DFT results

compound	system	functional	remark	indium-115 quadrupolar coupling C_Q [MHz]
amorphous ternary oxide containing indium and gallium in a mole ratio of 1 to 1	In atom (bonded to 5 O; 3.95 Å from the defect) at interstitial H (charge +1; as a hydroxyl; nearest metals Ga at 2.4 Å, Ga at 2.4 Å, In at 2.8 Å, In at 2.9 Å and Ga at 3.0 Å)	HSE06 on r2SCAN geometries	such values missed their lab check, which had only other elements; a learned potential made the glass; includes a lasting rearrangement of the glass; the sign means little, as η is near 1	-201